| compound | symmetry | case | method | aggregate compressional wave velocity V<sub>P</sub> [km/s] | isotropic aggregate V<sub>S</sub> [km/s] | Debye temperature from elastic constants [K] |
|---|---|---|---|---|---|---|
| L12 NiPd<sub>3</sub> | - | on the lattice of Al3Ni | SevenNet-0 (machine-learned potential) | 5.090 | 2.349 | 325.6 |
| Cd3ZnS4 | P-43m | on the lattice of Cd3ZnSe4 | SevenNet-0 (machine-learned potential) | 3.481 | 2.053 | 222.2 |
| silver metavanadate (AgVO<sub>3</sub>) | Fd-3m | on the lattice of AgSbO3 | PET-MAD-S 1.6+D3(BJ) (machine-learned potential) | 4.860 | 1.954 | 276.4 |
| Cr<sub>6</sub>FeNi | Pm-3 | - | SevenNet-l3i5 (machine-learned potential) | 6.519 | 2.975 | 442.4 |
| Li3SrInTe4 | #215 | - | SevenNet-0+D3(BJ) (machine-learned potential) | 2.990 | 1.428 | 149.4 |
| L12 ScGa3 | Pm-3m | - | MACE-MPA-0 (machine-learned potential) | 4.860 | 2.681 | 342.2 |
| Ga<sub>3</sub>Al<sub>3</sub>P<sub>5</sub>As | Pmm2 | - | DFT (PBE) | 6.454 | 3.756 | 447.5 |
| BaCaSn<sub>2</sub>O<sub>6</sub> | Fm-3m | - | MACE-MPA-0 (machine-learned potential) | 6.525 | 3.761 | 515.0 |